First-principles data

Calculations on ScPtIn2 in Cmcm with r2SCAN yield a field gradient Vzz (Pt) of 9.67 ×10²¹ V/m² and a field gradient's asymmetry (Pt) of 0.27.